crystal & space group & system & theory & remark & theoretical bandgap [eV] \\
\hline
LiPoO2Br & P21/m & (010) surface, 6.1 Å film & DFT-HSE06 & - & 4.01 \\
tetragonal Nb2 O6 Ta1 (001) & P4$_{2}$/mnm & 4.4 Å thin film & DFT-r2SCAN & - & 0.00 \\
ZrNiSi2 & Cmcm & (001) surface, 7.6 Å film & HISS & - & 0.00 \\
orthorhombic Gd1 O4 Sr2 (010) & Pbam & 15.1 Å thin film & DFT-HSE06 & doubtful & 0.49 \\
tetragonal Mo5 W4 (110) & I4/mmm & 6.7 Å thin film & DFT-HSE06 & - & 0.00 \\
As1 Ca2 P1 Sn2 & - & (110)-cut slab, ~12 Å thick, outermost Ca replaced by Ba & HISS+SOC & - & 0.00 \\
tetragonal Pd1 Pt5 Zn4 (101) & P4/mmm & 11.1 Å thin film & DFT-PBEsol & - & 0.00 \\
tetragonal Al1 In1 Se2 (100) & I4/mcm & 12.2 Å thin film & DFT-PBEsol & - & 0.00 \\